DFT (PBEsol) run on Cs2PbF2Cl2 [I4/mmm] finished: volume = 29.1 Å^3/atom
HSE06 hybrid DFT run on PbTi2O5 [C2] finished: formation energy per atom = -2.68 eV per atom
HSE06 hybrid DFT run on RbBiIn2Cl6 [R3] finished: θD^el = 77.67 K
r2SCAN meta-GGA run on BeZn3S4 [P3m1] finished: lowest zone-centre optic mode frequency (negative when imaginary) = 61.21 cm^-1, lattice thermal conductivity at room temperature, averaged over x, y and z = 18.30 W/(m K), κL perpendicular to c at room temperature = 19.02 W/(m K), lattice contribution to the c-axis thermal conductivity at room temperature = 16.88 W/(m K), Tr(κL)/3 at room temperature with zero isotopic mass variance = 19.58 W/(m K)
r2SCAN meta-GGA run on Nb4B2SnGe [P-6m2] finished: ρph(300 K) in the ab plane = 31.89 μΩ·cm, phonon-limited resistivity along the c axis at room temperature = 36.78 μΩ·cm, electron-phonon coupling strength λ = 0.371, electron mean free path at room temperature = 5.885 nm
DFT-LDA run on CsK2Ag3Sb2 [R-3m] (remark: doubtful) finished: hole effective mass (harmonic mean over directions) = 0.503 m_0
HISS+SOC run on BaPdAgCd [R3m] finished: calculated energy band gap = 0.00 eV
optB88-vdW run on LuZrTi2P2 [I4mm] finished: near-Fermi-level density of states (DOS, window half-width ≈ 0.2 eV) = 0.742 states/eV per atom
DFT (PBEsol) run on ordered GeS0.2Se0.8 [C2/m] finished: VRH shear modulus G = 48.66 GPa, VRH Young's modulus = 117.5 GPa, isotropic Poisson ratio (VRH) = 0.208, longitudinal wave speed cL in a polycrystal = 4.844 km/s, speed of sound (shear waves, polycrystal) = 2.941 km/s, θD^el = 350.7 K
HISS run on RbLiSnCl6 [P312], pressure: 1 GPa finished: calculated energy band gap = 5.13 eV
HSE12+SOC run on LuTaS4 [C2/c], under uniaxial strain of +1% in the [001] direction finished: calculated energy band gap = 1.48 eV
MS2 run on CaMg2VO4 [Cmmm] (remark: not the ground state; doubtful: it includes the strain energy of another functional's geometry) finished: formation energy per atom = -2.67 eV per atom
HSE06 hybrid DFT run on ordered Cd0.5Zn0.5Au [P4/mmm] finished: formation energy per atom = -0.20 eV per atom
rMS-RPBEl run on L10 MnNi [P4/mmm] finished: total magnetic moment per atom = 0.01 Bohr magnetons per atom
DFT (PBEsol) run on LiAgLuBiTe4 [P2/m] finished: VRH shear modulus G = 20.91 GPa, VRH Young's modulus = 54.71 GPa, frequency of the highest optical mode at Γ in the computed cell = 196.7 cm^-1, formation energy referenced to the P2/m phases of Li2LuBiTe4 and Ag2LuBiTe4 = -14.33 meV/atom, isotropic Poisson ratio (VRH) = 0.308, longitudinal wave speed cL in a polycrystal = 3.158 km/s
PET-OMat-S+D3(BJ) (machine-learned potential) run on As4Se3 [Pnma] finished: formation energy per atom = 0.01 eV per atom
v2-sregTM run on Hf2TiSe3Te3 [P3m1] finished: near-Fermi-level density of states (DOS, window half-width ≈ 0.2 eV) = 0.253 states/eV per atom
DFT (PBEsol) run on Ir2RhPt [I-4m2] finished: θD^el = 422.3 K
r2SCAN meta-GGA run on Ba2Ag2SeTeF2 [P4mm], ε_biax = -1.5% in the (100) plane finished: ΔE vs. the undeformed cell = 3.105 meV/atom, ⟨σ∥⟩ (tension positive) = -1.420 GPa
HSE06 hybrid DFT run on SrNi2Si2N [I4/mmm], under uniaxial strain of +3% in the [100] direction finished: lowest zone-centre optic mode frequency (negative when imaginary) = 137.2 cm^-1
DFT (PBEsol) run on ordered W0.5Mo0.5Pt [Pmm2] finished: formation energy per atom = -0.32 eV per atom
MS-PBEl run on WSi5C6 [P3m1] finished: formation energy per atom = -0.04 eV per atom
DFT (PBEsol) run on NaLaVO4 [P4/nmm] (remark: not the ground state) finished: near-Fermi-level density of states (DOS, window half-width ≈ 0.4 eV) = 0.460 states/eV per atom, degree of spin polarisation around EF = 67.49 %, maximum local spin moment = 0.561 μB
DFT-LDA run on Y3C [Immm] finished: calculated energy band gap = 0.00 eV
SevenNet-l3i5 (machine-learned potential) run on YCuSnSe2S [Cc] finished: speed of sound (shear waves, polycrystal) = 1.707 km/s, θD^el = 196.7 K
PET-OMat-S (machine-learned potential) run on La6P2Se3S [C2] finished: lowest zone-centre optic mode frequency (negative when imaginary) = 76.35 cm^-1
DFT (PBEsol) run on La3Y [Pm-3m] finished: speed of sound (shear waves, polycrystal) = 1.798 km/s, θD^el = 184.1 K [lab value: La0.75Y0.25 (alloy, dhcp, P63/mmc): Debye temperature = 170 K]
AM05 run on Cu4Zn2Ge2Se5S3 [P1] (remark: doubtful: the gap is so narrow that the bands may be inverted) finished: hole effective mass (harmonic mean over directions) = 0.168 m_0
revTPSS run on RbTlSe [R3m] finished: conduction-band effective mass = 0.55 m_0
DFT (PBEsol) run on Cd4SSeTe2 [I-42m] finished: conduction-band effective mass = 0.05 m_0
GAM run on Ca3AsBrCl2 [P4/mmm] (remark: without LO-TO splitting) finished: highest-frequency Γ mode without LO–TO splitting = 226 cm^-1
r2SCAN meta-GGA run on CaPbF6 [Fm-3m], at 2 GPa finished: calculated energy band gap = 4.71 eV